formula  symmetry  case  theory  remark  result  lab value
In3AlGaAs5  No. 8  (010) surface, 8.4 Å film  PBE0@PBE  -  conduction band minimum below the vacuum level 3.46 eV  -
Ga2AsSb  No. 156  (11-20) surface, 8.5 Å film  GGA-PBE  -  γ_surf 0.37 J m⁻²  -
chalcopyrite CuGaS2  -  -  GGA-PBE  -  formation energy -0.58 eV per atom  -
inverse spinel MgGa2O4  Imma  In substituting for Ga (4-fold site), 1 in 16  MACE-MPA-0 (machine-learned potential)  -  substitution energy 1.05 eV  -
Ga2Al2GeO8  C2/m  neutral Ge interstitial, 26-atom cell  r2SCAN+D3(BJ)-ATM  -  computed largest energy gap near the Fermi level 1.552 eV; computed HOMO-LUMO gap 1.552 eV  -
CoAuC2Se2  Pc  -  GGA-PBE  -  bulk modulus 111 GPa  -
Cu2GaAlO4  Pnnm  (001) surface, 5.8 Å film  GGA-PBEsol  -  VBM depth below vacuum 4.90 eV  -
AlBAsSb  No. 160  (11-20) surface, 5.8 Å film  LDA  -  VBM depth below vacuum 4.28 eV  -
HgMg2SeTe2  No. 44  (100) surface, 6.7 Å film  GGA-PBEsol  -  conduction band minimum below the vacuum level 3.84 eV  -
rock-salt ScAs  No. 225  -  r²SCAN  -  D(E) averaged from about 0.4 eV below to about 0.4 eV above EF 0.110 states/eV per atom  -
L12 Ni3Fe  No. 221  -  LDA  -  D(E) averaged from about 0.2 eV below to about 0.2 eV above EF 0.808 states/eV per atom; average vF 2.975 10⁵ m/s; spin polarization near the Fermi level -60.36 %; highest spin moment of any atom 2.747 Bohr magnetons  ordered moment = 3.1 μB (single crystal, for Fe, 300 K, atomically ordered, neutron scattering)
GeSb2Se2Te2  No. 160  bismuth at the germanium position (Bi_{Ge}), 1 in 4  rev-vdW-DF2  -  substitution energy 0.01 eV  -
CsCl-type FeAl  -  (110) surface, 10.2 Å film  GGA-PBEsol  doubtful: it includes the strain energy of another functional's geometry  γ_surf 2.30 J m⁻²  -
Ba2PbTi3O9  P3m1  -  GGA-PBE  -  formation energy -2.84 eV per atom  -
TaWS4  No. 8  nanosheet, 2 layers  PBE+D3(BJ)  -  cleavage energy Ecl 0.60 J m⁻²  -
CoNi2Si6  Immm  -  GGA-PBEsol  -  D(E) averaged from about 0.4 eV below to about 0.4 eV above EF 0.172 states/eV per atom  -
TiTaN2  No. 164  (10-10) surface, 5.1 Å film  GGA-PBE  -  mean nearest-neighbour (NN) spacing 2.063 Å; film thickness measured between the outermost atomic centers 3.738 Å; closest atom–atom distance 1.992 Å  -
PtGa  -  film, in (001) orientation,, about 8 Å thick, with Al for the outermost Pt  GGA-PBE  -  D(E) averaged from about 0.2 eV below to about 0.2 eV above EF 0.303 states/eV per atom  -
ZrSi2-type HfSi2  -  -  r²SCAN  -  D(E) averaged from about 0.2 eV below to about 0.2 eV above EF 0.202 states/eV per atom  -
LaThRu6B4  No. 191  -  r2SCAN+SOC  -  volume per atom 13.5 Å³ per atom  -
Fe3Pt3SbAs2  No. 189  -  r²SCAN  doubtful: it includes the strain energy of another functional's geometry  formation energy referenced to the P-62m phases of FePtAs and FePtSb 1.030 meV/atom  -
HfTiO4  No. 18  -  HSE06  -  computed largest energy gap near the Fermi level 4.301 eV; computed HOMO-LUMO gap 4.301 eV  HfTiO4 (orthorhombic, Pbcn): optical gap = 3.42 eV (film, as deposited, indirect allowed transition, XPS Hf:Ti 0.48:0.52, optical absorption)
NiMg  No. 221  (110) surface, 8.5 Å film  SevenNet-l3i5 (machine-learned potential)  -  γ_surf 1.01 J m⁻²  -
Ga2ScInO6  No. 1  -  GGA-PBEsol  -  directional harmonic mean hole mass ⟨1/mh*⟩⁻¹ 4.091 m_0; arithmetic mean of the Voigt and Reuss shear moduli 38.56 GPa; VRH Young's modulus 105.5 GPa; highest zone-center phonon frequency of the computed cell 716.2 cm-1  -